Computed values

Hf2Ta3Pt (R-3m)
functional: DFT (PBEsol)
remark: without LO-TO splitting
highest zone-center phonon: 250 cm⁻¹

WHfMo2S8 (No. 187), constrained to the WTiMo2S8 lattice
functional: rVV10
remark: without LO-TO splitting
highest zone-center phonon: 437 cm⁻¹

Cd2MgSeTe2 (P3m1)
functional: DFT (r2SCAN)
remark: without LO-TO splitting
highest zone-center phonon: 293 cm⁻¹

chalcopyrite CuAlTe2, (100) in-plane biaxial strain of -3%
functional: DFT (r2SCAN)
remark: without LO-TO splitting
highest zone-center phonon: 327 cm⁻¹

D022 VAl3 (No. 139), (110) in-plane biaxial strain of +0.5%
functional: MACE-MPA-0 (machine-learned potential)
remark: without LO-TO splitting
highest zone-center phonon: 331 cm⁻¹

BaIrRhC2 (I-4m2)
functional: hybrid DFT (HSE06)
remark: without LO-TO splitting
highest zone-center phonon: 613 cm⁻¹

Co3CuAl2 (No. 99), (001) in-plane biaxial strain of +1.5%
functional: DFT (r2SCAN)
remark: without LO-TO splitting
highest zone-center phonon: 335 cm⁻¹

HfAu2Cu (No. 123)
functional: PET-OMat-S (machine-learned potential)
remark: without LO-TO splitting
highest zone-center phonon: 156 cm⁻¹

ordered LaSb0.2P0.8 (No. 71)
functional: DFT (PBEsol)
remark: without LO-TO splitting
highest zone-center phonon: 259 cm⁻¹

ordered Ga2Te1.5Se1.5 (No. 1), at 8 GPa
functional: DFT (PBEsol)
remark: without LO-TO splitting
highest zone-center phonon: 288 cm⁻¹

Ba2ScSbO6 (No. 225), (001) in-plane biaxial strain of +2.25%
functional: N12
remark: without LO-TO splitting
highest zone-center phonon: 734 cm⁻¹

GeSb2Se2Te2 (No. 166), (10-10) in-plane biaxial strain of -1%
functional: PET-OMat-S (machine-learned potential)
remark: without LO-TO splitting
highest zone-center phonon: 176 cm⁻¹

ordered InSe0.75S0.25 (No. 160), (0001) in-plane biaxial strain of +1%
functional: r²SCAN+D3(BJ)
remark: without LO-TO splitting
highest zone-center phonon: 260 cm⁻¹

Pb5SnS5Se (No. 156), (0001) in-plane biaxial strain of +1.2%
functional: DFT (r2SCAN)
remark: without LO-TO splitting
highest zone-center phonon: 231 cm⁻¹

V2Cr3 (I4/mmm), +1% biaxial strain in the (110) plane, other dimensions held
functional: DFT (r2SCAN)
remark: without LO-TO splitting
highest zone-center phonon: 335 cm⁻¹

MgRh2NiC (No. 123)
functional: MACE-MPA-0 (machine-learned potential)
remark: without LO-TO splitting
highest zone-center phonon: 427 cm⁻¹

Sc3Zr (No. 123)
functional: DFT (PBEsol)
remark: without LO-TO splitting
highest zone-center phonon: 190 cm⁻¹

AlScIn2N4 (No. 65)
functional: DFT (PBEsol)
remark: without LO-TO splitting
highest zone-center phonon: 646 cm⁻¹

Bi2Ge2O7 (No. 12), at 12 GPa
functional: DFT (r2SCAN)
remark: without LO-TO splitting
highest zone-center phonon: 892 cm⁻¹

TiPd3Si8 (No. 221), constrained to the NiPd3Si8 lattice
functional: SevenNet-0 (machine-learned potential)
remark: without LO-TO splitting
highest zone-center phonon: 285 cm⁻¹

PbS2 (No. 227)
functional: MACE-MPA-0 (machine-learned potential)
remark: without LO-TO splitting
highest zone-center phonon: 266 cm⁻¹

CaZn2P2 (No. 164), +1.5% uniaxial deformation along [11-20]
functional: DFT (r2SCAN)
remark: without LO-TO splitting
highest zone-center phonon: 302 cm⁻¹

CaB2TiO6 (R-3c)
functional: hybrid DFT (HSE06)
remark: without LO-TO splitting
highest zone-center phonon: 1253 cm⁻¹

HgGa2S2Se2 (No. 5), [100]–[010] shear strain: +1.5%
functional: DFT (PBEsol)
remark: without LO-TO splitting
highest zone-center phonon: 340 cm⁻¹